* ZrV2B6 [P6/mmm]: PBEsol+DMFT long-time d-shell moment in the paramagnet (maximum over sites) 0.266 μ_B, largest instantaneous d-shell magnetic moment 1.803 μ_B, quasiparticle mass renormalization 1.255